[r²SCAN] indium aluminum antimonide InAl4Sb5 in I-4, No. 82 (remark: doubtful: it includes the strain energy of another functional's geometry): formation energy from the elements = -0.25 eV atom⁻¹
[PBEsol] intermetallic LaGa2Al2 in I4/mmm, No. 139, Sr_La defect, 1 in every 9 substituted: density of states within about 0.4 eV of the Fermi energy = 0.432 states/eV per atom
[r²SCAN] lanthanum scandium oxide La3ScO6 in Amm2, No. 38, (010)-oriented surface, t_film = 4.7 Å (remark: doubtful: the cell's symmetry or starting geometry may have kept it from a lower structure): ionisation energy = 3.95 eV
[r²SCAN+rVV10] TiNbMnRu in F-43m, (110) surface, 4.3 Å film (remark: doubtful): net spin moment = 0.72 μB per atom
[PBEsol] MgY3Ir2RhZn2 in Amm2, neutral Rh-on-Y antisite (site 1 of 2), 36-atom cell, from the pure elements: formation energy E_f = 2.64 eV
[PBEsol+D3] H6SeSBr2 in R3m, No. 160 (remark: doubtful: it relaxed to a cell whose proportions differ from the given one's by over 8%): me* = 0.45 m_e
[PBEsol] MAX-phase Ta2GaC, Pd_Ta defect, 1 in every 16 substituted: energy of substitution = 2.24 eV
[MACE-MPA-0 (machine-learned potential)] calcium manganese iron silicide CaMnFeSi2 in I-4m2, No. 119: arithmetic mean of the Voigt and Reuss shear moduli = 56.44 GPa, isotropic Young's modulus in the Voigt–Reuss–Hill (VRH) scheme = 140.9 GPa, C11 = 150.2 GPa, C12 = 61.48 GPa, C13 = 64.58 GPa, C33 = 158.6 GPa